- KCuHfS3 (space group Cmcm): r²SCAN low-frequency dielectric constant 27.4
- zincblende gallium monophosphide (space group F4̄3m): r²SCAN low-frequency dielectric constant 11.4; vs experimental value: static permittivity = 11.1 (cubic)
- NaLiUO₄ (space group Pnma): r²SCAN low-frequency dielectric constant 11.9
- TlLuS₂ (space group R3̄m): r²SCAN low-frequency dielectric constant 24.3
- Y₂ZrO₅ (space group P1̄): LDA low-frequency dielectric constant 17.4
- NaIn(CO3)2 (space group R-3): HSE low-frequency dielectric constant 7.0
- NaScTi2N4 (space group R-3m): r²SCAN low-frequency dielectric constant 52.0
- KBeBO3 (space group C2/m): r2SCAN+rVV10 low-frequency dielectric constant 5.3
- TlAgTe (space group Pnma): r2SCAN+rVV10 low-frequency dielectric constant 38.2
- Na₇S₂Cl₃ (space group P3m1): r2SCAN+rVV10 low-frequency dielectric constant 5.6
- Sr₄SnW₂O₁₂ (space group R3̄): r²SCAN low-frequency dielectric constant 23.6
- Lu3Al2F15 (space group P-1): r²SCAN low-frequency dielectric constant 6.1